fluorinated α-Al2O3(0001), with 10.2 F per nm², ligand transfer F* + AlCl(CH3)2 → CH3* + AlFCl(CH3), which hands CH3 to a top Al atom (originally bonded to 2 O and 2 F; already with 1 CH3 in place of as many F), 1.37 nm² cell by r2SCAN+rVV10 (remark: the saddle may be that of another motion; the starting surface has a lower form) → Bader charge on the reacting F atom in the transition state -0.94 e, Bader charge on the reacting C atom in the transition state -0.63 e